Simulation summary

[HSE] 6R-CaSi2 (space group R-3m): density of states within about 0.4 eV of the Fermi level = 0.127 states/eV per atom